Computed values

With DD-RSH-CAM, we obtain for Auᵢ in monoclinic hafnium dioxide (remark: further charges may be stable) a transition level above valence band (+3/+2) of 2.63 eV, a transition level below conduction band (+3/+2) of 4.23 eV, a transition level above valence band (+2/+1) of 2.79 eV, a transition level below conduction band (+2/+1) of 4.08 eV, a transition level above valence band (+1/-1) of 4.62 eV and a transition level below conduction band (+1/-1) of 2.25 eV.

Calculations on N(O) in ScAlCO in #186 with HSE yield a transition level above valence band (0/-1) of 0.04 eV and a transition level below conduction band (0/-1) of 2.14 eV.